Simulation summary

We ran r2SCAN+rVV10 on Ti-doped tetragonal ZrO2 (P42/nmc) with 6.25% of the cation sites substituted (in-plane cell vectors of the polar phase's (001) plane scaled by -3% biaxial strain, own orientation of lowest energy, one special quasi-random Zr30Ti2O64 cell) and found that its effective coordination number around Ti is 4.3, its mean bond distance of Ti to its bonded neighbours is 1.885 Å, its effective coordination number around Zr is 6.4, its mean bond distance of Zr to its bonded neighbours is 2.128 Å, its effective coordination number around O is 3.1 and its mean bond distance of O to its bonded neighbours is 2.109 Å. When a Ga atom (bonded to 4 O; 3.96 Å from the defect) at an O vacancy holding one H (charge -1; as H on metal; the missing O was bonded to 2 In, 1 Ga and 1 Zn; nearest metals Ga at 1.8 Å, In at 1.9 Å, Zn at 2.6 Å, In at 3.0 Å and Ga at 3.6 Å) in amorphous In-Ga-Zn oxide (In:Ga:Zn = 1:3:2) is calculated with r²SCAN (remark: such values missed their lab check; a learned potential made the glass; it may ionize in a larger cell; metals trap two of the electrons, and in HSE06 such forms are almost never as stable as charge +1), the C_Q(⁷¹Ga) is -20.5 MHz and the quadrupolar asymmetry parameter ηQ is 0.84. We ran CCSD(T)//ωB97X-D3(BJ) on the dissociation of an isolated SnOCl2 molecule into SnCl2 and O⁻ upon capture of a free electron (remark: not checked against measurements) and found that its thermochemical threshold at 0 K is 0.99 eV. When a bilayer of α-In2Se3 (fourfold side down) midway between AbBcA BaAcB and AbBcA CbBaC stacking (site order: bottom to top, uppercase = anion) is calculated with r2SCAN+rVV10 (remark: not checked against measurements; rough, as the gap is nearly or fully closed; a layer's own planes slip at some shifts, so it may keep its form only by symmetry), the energy relative to AbBcA BaAcB stacking is 20.81 meV per unit cell, the perpendicular distance between facing atomic planes of neighbouring layers is 3.245 Å and the dipole potential step (upper vacuum relative to lower vacuum) is -2494.3 mV.